Calculated properties

According to PBEsol, Ge substituting for As (site 2 of 3) in In6PAs5 (space group R3) (1 in 20) (remark: doubtful) has a substitutional energy of 1.19 eV.